r2SCAN on HSE06 geometries gives a palladium atom occupying an aluminum lattice site in wurtzite aluminum nitride (space group P63mc, hexagonal) (charge +2, spin 1/2, about Cs symmetry, nucleus: N with 3 Al at 1.94 to 1.96 Å and 1 Pd at 1.96 Å, 1.96 Å from the atom with the most spin) (remark: in a test radical the isotropic part was over 25% off the all-electron value) an isotropic part of the nitrogen-14 hyperfine tensor of 3.12 MHz and a ¹⁴N anisotropic hyperfine constant b (A∥ = a + 2b) of 3.54 MHz.
DFT-HSE06 gives a hydrogen–vacancy defect pair (H_i–V_B) in boron nitride (space group F-43m, cubic) (charge -1, spin 1/2, about Cs symmetry, nucleus: N with 3 B at 1.52 to 1.53 Å, with the most spin) an isotropic part of the nitrogen-14 hyperfine tensor of 46.2 MHz, a ¹⁴N anisotropic hyperfine constant b (A∥ = a + 2b) of 34.5 MHz, a ¹⁴N nuclear quadrupole coupling constant of 2.62 MHz, an EFG asymmetry parameter η of 0.05, a net unpaired spin inside the atomic Voronoi polyhedron of 0.634 electrons and a l = 0 projected spin population in the atom's PAW sphere of 0.025 electrons.